DFT results

| Compound | Symmetry | Case | Functional | Remark | Surface energy [J/m²] | measured |
|---|---|---|---|---|---|---|
| Co₂FeSi (110) surface | Fm3̄m, no. 225 | - | DFT (r2SCAN) | - | 2.3 | - |
| La₃Sb₅O₁₂ (110) surface | I4̄3m, no. 217 | - | DFT (r2SCAN) | perhaps lowered by a distortion | 0.8 | - |
| AlF3 | P4/nmm | (101) surface | DFT (r2SCAN) | - | 1.1 | - |
| Nb₂Mo (114) surface | I4/mmm, no. 139 | - | DFT (r2SCAN) | - | 2.8 | - |
| Li₂AlF₅ (001) surface | Cmcm, no. 63 | - | DFT (r2SCAN) | - | 0.3 | - |
| LaPtGe2 | Immm | (001) surface | DFT (r2SCAN) | - | 1.1 | - |
| pyrochlore Bi2Sn2O7 | Fd-3m | (111) surface | DFT (r2SCAN) | may be polar | 1.3 | - |
| TbCr₂Si₂C (103) surface | P4/mmm, no. 123 | - | DFT (r2SCAN) | - | 1.8 | - |
| ZrGa (112) surface | I4₁/amd, no. 141 | - | DFT (r2SCAN) | - | 1.7 | - |
| ZrCuSiP (113) surface | P4/nmm, no. 129 | - | DFT (r2SCAN) | - | 1.7 | - |
| EuOsSi₂ (100) surface | P2₁/m, no. 11 | - | DFT (r2SCAN) | - | 1.4 | - |
| SrCu₂S₂ (110) surface | I4₁/amd, no. 141 | - | DFT (r2SCAN) | - | 0.5 | - |
| La₂ZnO₄ (101) surface | Pnma, no. 62 | - | DFT (r2SCAN) | - | 0.7 | - |
| InB₃O₆ (111) surface | C2, no. 5 | - | DFT (r2SCAN) | - | 0.6 | - |
| Ti₆N₅ (131) surface | C2/m, no. 12 | - | DFT (r2SCAN) | - | 1.6 | - |
| chalcopyrite CdSiAs2 | I-42d | (101) surface | r²SCAN+rVV10 | - | 0.9 | - |
| BaIn₆Sn (100) surface | P4/mmm, no. 123 | - | DFT (r2SCAN) | - | 0.4 | - |
| calcium-ferrite-type CaGa₂O₄ (011) surface | Pnma, no. 62 | - | DFT (r2SCAN) | - | 1.5 | - |
| Ti₃GeO₈ (101) surface | C222, no. 21 | - | DFT (r2SCAN) | - | 0.8 | - |
| TiMo3 | Immm | (010) surface | DFT (r2SCAN) | - | 2.8 | - |
| Cd2Ge2As3N | C2 | (310) surface | DFT (r2SCAN) | - | 0.6 | - |
| Heusler Cu₂TiAl (100) surface | - | - | DFT (r2SCAN) | - | 2.1 | - |
| NaCa₄B₃N₆ (310) surface | Im3̄m, no. 229 | - | DFT (r2SCAN) | - | 1.2 | - |
| PrRh₂Si₂ (001) surface | I4/mmm, no. 139 | - | DFT (r2SCAN) | - | 1.5 | - |
| Cu4Al | P213 | (210) surface | DFT (r2SCAN) | - | 1.8 | - |
| Ti₄GeSi₇ (211) surface | I2₁2₁2₁, no. 24 | - | DFT (r2SCAN) | - | 1.9 | - |
| Mg₃Ga₂Se₆ (112̄3) surface | R3, no. 146 | - | DFT (r2SCAN) | - | 0.4 | - |
| MnNi2 | Immm | (031) surface | DFT (r2SCAN) | - | 2.1 | - |
| La3AlO6 | Cmc21 | (110) surface | DFT (r2SCAN) | - | 0.9 | - |
| SrMg₅Si₂ (001) surface | Immm, no. 71 | - | DFT (r2SCAN) | - | 0.8 | - |
| V (211) surface | Im3̄m, no. 229 | - | DFT (r2SCAN) | - | 3.0 | V (bcc, Im-3m): mean surface energy 2.5 J/m² |
| GdCuAs₂ (112) surface | P4/nmm, no. 129 | - | DFT (r2SCAN) | - | 1.0 | - |